| compound | space group | theory | result |
|---|---|---|---|
| platinum zinc germanide PtZnGe | R-3m | PBEsol | density 10.70 g/cm³; states at Fermi level 0.29 per eV per atom |
| Li10Sc3TeI17 | I-4c2 | r2SCAN | density 4.20 g/cm³; energy above competing phases 35 meV/atom; cohesive energy 3.04 eV/atom |
| barium lead lanthanum fluoride BaPbLaF7 | Cm | r2SCAN | density 6.27 g/cm³; cohesive energy 5.29 eV/atom |
| perovskite-type CeRh3B | - | PBEsol | density 10.47 g/cm³; states at Fermi level 0.55 per eV per atom |
| Zr2SiAs3 | P-4m2 | r2SCAN+rVV10 | density 6.55 g/cm³; energy above competing phases 17 meV/atom; cohesive energy 5.26 eV/atom; states at Fermi level 0.26 per eV per atom |
| Au2(SO4)3 | I41/a | r2SCAN+rVV10 | density 3.17 g/cm³; cohesive energy 3.90 eV/atom |
| NaLi3Au2In2 | P-4m2 | PBEsol | density 7.79 g/cm³; states at Fermi level 0.34 per eV per atom |
| lanthanum ytterbium sulfide La2YbS4 | I-42d | r2SCAN | density 5.92 g/cm³; energy above competing phases 15 meV/atom; cohesive energy 5.59 eV/atom |